First-principles data

At the PBEsol ΔSCF on r2SCAN geometries level, interstitial Ru in wurtzite GaN (charge 0, atom: Ru with 3 N at 1.82 to 2.25 Å and 6 Ga at 2.25 to 2.73 Å, part of the defect) (remark: such values missed their lab check, which had only other elements; the ground state's spin is unsure) shows a core-level Ru 3d binding-energy shift (relative to Ru on Ga's site at charge +1) of -2.76 eV.
At the LAK ΔSCF on r2SCAN geometries level, a Ru atom (bonded to 1 Si at 2.50 Å and 11 Ru at 2.61 to 2.76 Å; bonded to the added Si; 2.1 Å into the electrode from the electrode's outer plane) at Si on Ru's site (in the electrode's outer plane) in a stack of Ru(0001)/a-SiO2/Ru(0001) MIM structure with 1.1 added oxygen atoms per nm² (remark: atoms' shifts narrowly missed their lab check; one small model of the interface) shows a core-level Ru 3d binding-energy shift (relative to the same atom without the defect) of -0.22 eV.